Simulation summary

formula  case  functional  remark  mean energy of the 2nd-lowest spin-minority Mo d-like level in the CB above the VB edge [eV]  lower edge of the second-lowest minority-spin Mo d band in the conduction band relative to the VBM [eV]  top of the second-lowest minority-spin d level of Mo in the conduction band relative to EV [eV]  filling of the second-lowest minority-spin Mo d level in the conduction band [%]  Mo-projected weight of the second-lowest minority-spin Mo d level in the conduction band [%]
MgZnO2:Mo (space group Pmc2₁) with Mo substituting 12.5% of Zn, [Mo_Zn] = 2.6×10²¹ cm⁻³  chemically ordered alloy, supercell of neutral dopants, lattice constants from undoped r2SCAN, m dopant site, SOC not included  HSE06 on r²SCAN geometries  not checked against measurements; the host is distorted throughout the cell; another form is close in energy, and other methods may prefer it; the valence band edge is ill-defined  7.56  7.11  8.38  0.0  44